Calculated properties

monoclinic hafnium dioxide (P21/c), fluorine-on-oxygen substitution adjacent to a tin-on-hafnium substitution, charge 0, spin 1/2, on the O site with 3 Hf at a mean 2.08 Å, about C1 symmetry, nucleus: O with 2 Hf at 2.01 to 2.10 Å and 1 Sn at 2.05 Å, 2.05 Å from the atom with the most spin / r2SCAN on HSE06 geometries (remark: this charge is never the stable one) / quadrupole coupling eQVzz/h of ¹⁷O: -2.15 MHz / net spin on the atom (in its Voronoi cell): 0.073 electrons